formula & space group & case & functional & remark & eigenvalue of the ¹³⁹La hyperfine interaction tensor with the smallest absolute value [MHz] & intermediate-magnitude principal value of the ¹³⁹La hyperfine tensor [MHz] & largest-magnitude principal value of the ¹³⁹La hyperfine tensor [MHz] \\
\hline
HZO (HfZrO4) & #7 & complex of La replacing Hf and Ga replacing Hf (La_Hf–Ga_Hf), polar orthorhombic phase, Hf and Zr in alternate (001) planes, charge -1, spin 1/2, about C1 symmetry, nucleus: La with 8 O at 2.31 to 2.93 Å, part of the defect, 4.48 Å from the atom with the most spin & hybrid DFT (HSE06) & this charge is never the stable one; the isotropic part lacks core polarization & 57.6 & 58.1 & 129 \\
hexagonal La2O3 & P-3m1 & Al on La's site next to a vacancy of O, charge -1, spin 1/2, on the O site with 4 La at a mean 2.39 Å, about Cs symmetry, nucleus: La with 6 O at 2.38 to 2.84 Å, with the most spin, mean of 2 alike & hybrid DFT (HSE06) & hardly checked against measurements for such a metal; the orbital term is left out, and may be large; the isotropic part lacks core polarization & 57.1 & 60.2 & 101 \\